formula & symmetry & functional & magnetization M [μ_B/atom] \\
\hline
TlAu(SeO$_4$)$_2$ & #12 & DFT (r2SCAN) & 0.0 \\
scandium aluminate (ScAlO$_3$) & #161 & DFT (r2SCAN) & 0.0 \\
Cd$_2$SeBr$_2$ & #156 & HSE06+D3 & 0.0 \\
ZnAsS$_3$ & #12 & vdW-DF3-opt2 & 0.0 \\
Bi2Se3 & P-3m1 & r2SCAN+rVV10 & 0.0 \\
WO3 & P21/c & r2SCAN+rVV10 & 0.0 \\
TiMo$_2$ & #139 & BEEF-vdW & 0.0 \\
B$_2$CN & #115 & DFT (r2SCAN) & 0.0 \\
LiIrS$_2$ & #62 & DFT (r2SCAN) & 0.0 \\
TlPN2 & R32 & r2SCAN+rVV10 & 0.0 \\
CoZnSn$_2$ & #164 & DFT (r2SCAN) & 0.0 \\
KTiSbO$_5$ & #9 & DFT (r2SCAN) & 0.0 \\
YHfTaO6 & C2/c & hybrid DFT (HSE06) & 0.0 \\
PtZnGe & #131 & DFT (r2SCAN) & 0.0 \\
KPd$_3$Si$_2$ & #74 & DFT (r2SCAN) & 0.0 \\
CaRhBi & F-43m & DFT (r2SCAN) & 0.0 \\